Compound, Space group, Case, Method, Computed Kane parameter Ep for the transition across the lowest direct bandgap [eV]
Al2MgO4 spinel, Fd-3m, "gap: HSE06, wavelength: 589, thickness: 500", r²SCAN, 12.28
BO4Ta, I41/amd, "gap: G0W0, wavelength: 589, thickness: 500", r²SCAN, 0.10
BaCuS3Sc, Cmcm, "gap: HSE06, wavelength: 589, thickness: 500", r²SCAN, 0.01
MgO2Zn, P3m1, "gap: HSE06, wavelength: 589, thickness: 500", r²SCAN, 3.32